Computed values

DFT (PBEsol) predicts that the (001) surface of ZnTi4As4Se [I4/mmm] (10.1 Å film) has a surface energy of 0.60 J m⁻². PET-MAD-S 1.6+D3(BJ) (machine-learned potential) predicts that the (110) surface of SrCa2F6 [Immm] (13.0 Å film) has a surface energy of 0.56 J m⁻². DFT (PBEsol) gives a (110)-oriented FeRu surface [#123] (3.6 Å film) (remark: doubtful) a surface energy of 3.34 J m⁻². PBE+D3 predicts that a (010)-oriented Ge₇C surface [#8] (5.7 Å film) (remark: doubtful: it includes the strain energy of another functional's geometry) has a surface energy of 0.93 J m⁻². PBE+D3(BJ) gives a (100)-oriented Cs₃BrI₂ surface [#65] (12.6 Å film) (remark: doubtful: it includes the strain energy of another functional's geometry) a surface energy of 0.23 J m⁻². PET-OMat-S (machine-learned potential) predicts that a (100)-oriented Sr₂ZrSnO₆ surface [#127] (8.7 Å film) has a surface energy of 1.01 J m⁻². SevenNet-l3i5 (machine-learned potential) predicts that a (110)-oriented half-Heusler TiNiSi surface (5.9 Å film) has a surface energy of 1.93 J m⁻². In experiments on TaC (phase not stated), the mean surface energy is 1.29 J/m² (1373 K). DFT (PBEsol) gives the (110) surface of tantalum carbide (TaC) [#216] (5.0 Å film) (remark: doubtful: it includes the strain energy of another functional's geometry) a surface energy of 2.50 J m⁻².